First-principles data

At the rev-vdW-DF2 on r²SCAN+rVV10 geometries level, the reaction Si-H + HCl → Si-Cl + H2 of one molecule with one Si-H bond in amorphous hydrogenated silicon with 10 at.% hydrogen content (simulated as H₁₂Si₁₀₈) (at one 1.5 Å bond picked as typical, with the attacked Si bonded to H at 1.50, Si at 2.33, Si at 2.35 and Si at 2.48 Å, and the leaving H to 1 Si) (remark: not checked against measurements; a learned potential made the glass; some cells of the glass have a lower form) shows an energy of the molecule beside the bond before it reacts (relative to the free gas and the empty glass) of 0.76 eV.

According to r²SCAN+rVV10, an Al atom (bonded to 3 Cl, and to Ge of the surface) of intact adsorbed AlCl3 on bare Ge(100), with buckled dimers (p(2×2)) (coverage 0.78 per nm²) has a shortest bond length Al-Cl of 2.10 Å, a longest bond length Al-Cl of 2.29 Å, a bond length Al-Ge (to the surface) of 2.49 Å and a height above the adsorbate-free surface's top heavy atom of 1.7 Å.

According to transition-state theory on RPBE with PBEsol's prefactor, an isolated Co adatom on Ru(0001) with 25% Sb in the top layer (remark: not checked against measurements; the added element's arrangement is assumed; the prefactor is assumed, and may be tenfold off) has a rate per path of exchange with a surface atom (25 °C) of 7.9 s⁻¹, a rate per path of exchange with a surface atom (100 °C) of 1600 s⁻¹, a rate per path of exchange with a surface atom (250 °C) of 720000 s⁻¹ and a rate per path of exchange with a surface atom (400 °C) of 2.1e+07 s⁻¹.

According to r²SCAN, Pca2₁ ZrO₂ with Ge on 3.12% and Ce on 3.12% of the cation sites (stress-free, one quasi-random Zr30GeCeO64 cell) (remark: not checked against measurements) has a lattice constant a of 5.305 Å, a lattice constant b of 5.075 Å and a lattice constant c of 5.105 Å.

According to PBEsol ΔSCF on HSE06 geometries, an O atom (bonded to 3 Al at 1.77 to 1.97 Å; 4.0 Å into the amorphous Al2O3 from the interface) in a stack of a-Al₂O₃/a-InGaZnO₄ stack (remark: atoms' shifts narrowly missed their lab check; one small model of the interface) has a core-level O 1s binding-energy shift (relative to the mean line inside the amorphous Al2O3) of 0.51 eV, an initial-state part of the O 1s shift (relative to the mean line inside the amorphous Al2O3) of 0.53 eV and a final-state (screening) part of the O 1s shift (relative to the mean line inside the amorphous Al2O3) of -0.02 eV.

At the r²SCAN-D4//ωB97X-D3(BJ) level, the vapor-phase ligand metathesis of MoO₂I₂ with Al(C₂H₅)₃ giving MoO₂(C₂H₅)I and Al(C₂H₅)₂I (remark: not checked against measurements) shows a reaction enthalpy at 298 K of -47.4 kJ/mol.

At the HISS level, Ge on Si's site next to a vacancy of O in α-quartz SiO2 (P3221) (net spin 0 μB at charge 0 and 1 μB at charge -1) (remark: the same atoms are lower as another defect) shows a mass-weighted displacement ΔQ between the charge states (0/-1) of 6.01 amu^½ Å and a largest displacement of an atom between the charge states (0/-1) of 0.50 Å.

At the PBEsol on HSE06 geometries level, a V_O-Nb_Hf pair in monoclinic hafnium oxide (charge -3, spin 1, on the O site with 3 Hf at a mean 2.08 Å, about C1 symmetry, nucleus: O with 3 Hf at 2.04 to 2.24 Å and 1 Nb at 2.23 Å, 2.23 Å from the atom with the most spin) (remark: the ground state is unsure) shows an isotropic ¹⁷O hyperfine coupling a of 0.39 MHz, an axial ¹⁷O hyperfine coupling b (A∥ = a + 2b) of -2.48 MHz, a quadrupole coupling eQVzz/h of ¹⁷O of -1.35 MHz and a net spin on the atom (in its Voronoi cell) of 0.083 electrons.

According to transition-state theory on RPBE with r²SCAN+rVV10's prefactor, a lone Co adatom at a square-microfaceted A step on Mg(0001) (remark: the same calculation in r2SCAN+rVV10 missed its lab check on barriers; the adatom is metastable, as it's lower once it enters or rearranges the surface) has a rate per path of hopping along the step's foot (25 °C) of 2500 s⁻¹, a rate per path of hopping along the step's foot (100 °C) of 170000 s⁻¹, a rate per path of hopping along the step's foot (250 °C) of 2.2e+07 s⁻¹ and a rate per path of hopping along the step's foot (400 °C) of 3.2e+08 s⁻¹.

At the r²SCAN level, anion-doped polar o-ZrO₂ with 3.12% of the anion sites occupied by N and 1.56% of the O sites vacant as charge compensation ((001) film at -2% biaxial strain, Zr32O61N2 cell, uniform polarization reversal with the polar and spacer layers swapping roles) (remark: the same calculation in r2SCAN+rVV10 missed its lab check; real films switch at far lower fields) shows an intrinsic coercive field from the path's steepest slope (forward) of 8.7 MV/cm and an intrinsic coercive field from the path's steepest slope (backward) of 5.2 MV/cm.

According to DD-PBE0 on HSE06 geometries, Al on Si's site next to Be on Si's site in 4H-SiC (P63mc) (4H polytype, charge -1, spin 1, on the hexagonal site of Si and the hexagonal site of Si, about C1 symmetry, nucleus: Si with 4 C at 1.86 to 1.90 Å, 1.86 Å from the atom with the most spin) (remark: the ground state is unsure) has a net spin on the atom (in its Voronoi cell) of 0.007 electrons.

At the r²SCAN+rVV10//rev-vdW-DF2 level, dissociation of adsorbed NiCl₂ into NiCl* and Cl* on Ni-terminated δ-Ni₂Si(100) (lattice parameters b < a < c) bearing 11.5 H atoms per nm² (1.05 nm² cell) (remark: the same calculation in rev-vdW-DF2 missed its lab check on clean surfaces' barriers) shows an activation barrier from the adsorbed reactant of 0.39 eV, an energy of the transition state relative to the gas-phase reactant of -2.11 eV and an energy of the transition state less that on the clean surface, both relative to the gas of 1.36 eV.

At the HSE level, a Si atom (bonded to 4 Si at 2.31 to 2.35 Å; 4.0 Å from the defect's centre; 4.2 Å into the Si from the interface) at a Si vacancy (charge -1; spin moment 1 μB; 0.9 Å into the Si from the interface) in a stack of SiO2 on Si(111) (remark: one small model of the interface; the carrier is trapped on other atoms nearby) shows an intrinsic-atomic-orbital (IAO) charge of Si (ground state) of -0.01 e.

According to HSE, C on Si's site with added H near the interface of Si4O5N2 on Si(001) (3.5 Å into the Si from interface 1) (remark: one site in one model; this method missed its lab check) has a transition level above valence band of Si (+1/0) of 0.24 eV and a transition level above valence band of Si (0/-1) of 1.09 eV.

According to PBE0-D3(BJ)/SMD//B3LYP-D4 with 12 explicit outer waters, the binding of C₂H₆O₇P₂²⁻ to [Mn(H₂O)₆]³⁺ in water to give [Mn(C₂H₆O₇P₂)(H₂O)₄]⁺ and 2 H₂O (ligand, in any protonation state: 1-hydroxyethane-1,1-diphosphonate) (remark: the same calculation in ωB97M-V/SMD missed its lab check; the method's mean absolute error on like measurements is 3.3 log units) has a log10 of the binding constant at 25 °C of 12.3.

At the r²SCAN level, substitutional Sb on the W site in amorphous W₃₆Si₁₄N₅₀ (mean over sites) (remark: not checked against measurements; a learned potential made the glass; the glass settled further at some sites) shows a substitution energy (against bulk Sb and bulk W) of 2.29 eV.